one Cl2 molecule on free-standing monolayer h-BN with a triangular 16-atom hole (ten B and six N) whose 12 rim atoms are replaced by O, the relaxed defect's two sides differ, and one is called the upper
functional: RPBE-D3(0) on r2SCAN+rVV10 geometries
remark: r2SCAN+rVV10 missed its lab check on the few such cases measured
adsorption energy (in its physisorption well on the way in from above, negative if bound): -0.201 eV

Si(110) surface with each topmost Si atom bonded to one H atom, etch step H2O2(g) → H2O (near the surface, with no covalent bond to it) + O (on the site's own Si and its neighbour H), with the surface's Si-H parted (the first reaction of H2O2 near the Si-Si back bond of (*Si)(*SiH)2SiH), 1.25 nm² supercell
functional: transition-state theory on RPBE//r2SCAN+rVV10
remark: r2SCAN+rVV10 missed its lab check on barriers; another bond may react more easily
log10 reaction rate (s⁻¹ per free site, from gas, 1 Torr, 25 °C): -11.9
log10 reaction rate (s⁻¹ per free site, from gas, 1 Torr, 250 °C): -5.5
log10 reaction rate (s⁻¹ per free site, from gas, 1 Torr, 600 °C): -1.8

Ga3AlP4 in P-43m, lanthanum substitutional on gallium, atomically ordered alloy
functional: r2SCAN
no. of unpaired electrons for defect charge +1: 1
no. of unpaired electrons for defect charge 0: 0.0
local magnetic moment on the La atom in charge state +1, within its PAW sphere: 0.07 μB

amorphous 5:1:6 indium-gallium-zinc oxide, O atom (bonded to 1 In and 3 Zn; 3.91 Å from the defect) at an O vacancy (charge 0; the missing O was bonded to 3 In and 1 Zn; nearest metals Zn at 1.6 Å, In at 2.1 Å, In at 2.3 Å, In at 2.8 Å and In at 2.9 Å)
functional: HSE06 on r2SCAN geometries
remark: such values missed their lab check; a learned potential made the glass
¹⁷O quadrupole coupling constant (C_Q): -1.45 MHz

WSe2, recoiling W atom, 2H polytype, bonded to 6 Se, 150-atom cell at 0 K, at r2SCAN+rVV10's lattice, kicked about 3° off the line of one of its bonds, away from that neighbour, 42° from pointing at a bonded neighbour, 47° from the c axis, on a line that passes 1.4 Å from the Se atom 3.9 Å ahead, one trajectory after a recoil of 24.8 eV
functional: r2SCAN molecular dynamics
displacement of the primary knock-on atom from its lattice site at 96.32 fs: 2.65 angstrom
displacement of the primary knock-on atom from its lattice site at 143.34 fs: 3.03 angstrom
displacement of the primary knock-on atom from its lattice site at 210.89 fs: 3.33 angstrom
displacement of the primary knock-on atom from its lattice site at 320.12 fs: 3.50 angstrom
displacement of the primary knock-on atom from its lattice site at 473.75 fs: 3.45 angstrom
displacement of the primary knock-on atom from its lattice site at 706.25 fs: 3.14 angstrom

F-terminated bixbyite Y2O3(111) (3.1 F nm⁻²), reaction YI2* + F* → Y vacancy + YFI2(g) at a top Y atom (originally bonded to 3 O and 3 F), surface unit cell of 1.94 nm²
functional: r2SCAN+rVV10
remark: not checked against measurements; a state may be metastable
desorption energy (E_des) of the etch product: 8.50 eV

shorted FeCAP made of (001)-oriented Pca21 Hf0.5Zr0.5O2 and (111)-oriented, titanium-terminated TiN electrodes, 8 cation planes thick, ordered alloy, rock-salt TiN strained to fit the film, abrupt single-domain model, polarization counted from cubic fluorite, with Ti in place of all the outermost cations at its top interface, polarized away from the top interface
functional: RPBE on r2SCAN+rVV10 geometries
remark: the same calculation in HSE06 missed its lab check; the film became distorted at an interface
φBn at the interface where P points from the film into the electrode: 0.36 eV

C in Fd-3m, Si on C's site next to a vacancy of C, charge -1, spin 1/2, about C2h symmetry, nucleus: C with 4 C at 1.53 to 1.55 Å, 2.47 Å from the atom with the most spin, mean of 4 alike
functional: r2SCAN on HSE06 geometries
remark: in a test radical the isotropic part was over 25% off the all-electron value
carbon-13 contact hyperfine coupling: 6.94 MHz
dipolar ¹³C hyperfine coupling constant T (A∥ = a_iso + 2T): 2.13 MHz